{"formula": "In2Ga2AsP3", "sg": "C2", "xc": "r2SCAN+D3(BJ)", "energy of mixing from InGaP2 and InGaAs2 in the I-42d structure [meV/atom]": 3.175}